First-principles data

Compound	Theory	Remark	Φ_m of the separated electrode [eV]	Rigid work of separation [J/m2]
CoSb on amorphous HfSiO4	r2SCAN meta-GGA	a learned potential made the glass	4.50	0.124
Sb3Pt/HfO2 stack	r2SCAN meta-GGA	a learned potential made the glass	4.49	0.299
AuSi/HfO2 stack	r2SCAN meta-GGA	a learned potential made the glass	4.83	1.77
Ir3Ta on amorphous Al2O3	r2SCAN meta-GGA	a learned potential made the glass	4.67	2.21
AuIr on amorphous Al2O3	r2SCAN meta-GGA	a learned potential made the glass	4.98	0.699
Al3Pd/HfO2 stack	r2SCAN meta-GGA	a learned potential made the glass	4.13	2.02
Lu3Ti/ZrO2 stack	r2SCAN meta-GGA	a learned potential made the glass	3.19	4.86
Hf3Cd/Al2O3 stack	r2SCAN meta-GGA	a learned potential made the glass	3.65	2.44
Cd3Ta/ZrO2 stack	r2SCAN meta-GGA	a learned potential made the glass	3.87	0.728
Tc3Ag/Al2O3 stack	r2SCAN meta-GGA	a learned potential made the glass	4.03	1.02
CdPb on amorphous HfO2	r2SCAN meta-GGA	a learned potential made the glass	3.90	0.364
LuPt/Al2O3 stack	r2SCAN meta-GGA	a learned potential made the glass	3.14	2.40
FeSi3/Al2O3 stack	r2SCAN meta-GGA	a learned potential made the glass	4.68	1.23
Rh/Al2O3 stack	r2SCAN meta-GGA	a learned potential made the glass	4.78	1.41
Ta3Co/HfO2 stack	r2SCAN meta-GGA	a learned potential made the glass	4.00	3.31
V3Pd/ZrO2 stack	r2SCAN meta-GGA	a learned potential made the glass	4.01	3.17
Ti3Ta/Al2O3 stack	r2SCAN meta-GGA	a learned potential made the glass	3.63	3.83
W3Cr/ZrO2 stack	r2SCAN meta-GGA	a learned potential made the glass	4.27	3.16
CuMg/ZrO2 stack	r2SCAN meta-GGA	a learned potential made the glass	3.47	1.97
MoPt/Al2O3 stack	r2SCAN meta-GGA	a learned potential made the glass	4.45	1.81
Ti3Pb on amorphous ZrO2	r2SCAN meta-GGA	a learned potential made the glass	3.58	2.17
CrY/Al2O3 stack	r2SCAN meta-GGA	a learned potential made the glass	2.97	2.83
Al3Ir/HfO2 stack	r2SCAN meta-GGA	a learned potential made the glass	4.11	2.18
OsRu/Al2O3 stack	r2SCAN meta-GGA	a learned potential made the glass	4.60	1.72
Os3Ti on amorphous ZrO2	r2SCAN meta-GGA	a learned potential made the glass	4.04	3.28
BiCd on amorphous Al2O3	r2SCAN meta-GGA	a learned potential made the glass	4.07	0.388
Tl/HfO2 stack	r2SCAN meta-GGA	a learned potential made the glass	3.49	0.317
Sb/Al2O3 stack	r2SCAN meta-GGA	a learned potential made the glass	4.32	0.260
Mo3Al on amorphous Al2O3	r2SCAN meta-GGA	a learned potential made the glass	4.06	1.83
Sb3Ni/ZrO2 stack	r2SCAN meta-GGA	a learned potential made the glass	4.44	0.260
TaZr/HfO2 stack	r2SCAN meta-GGA	a learned potential made the glass	3.52	3.41
Tc3Au/HfSiO4 stack	r2SCAN meta-GGA	a learned potential made the glass	4.55	0.858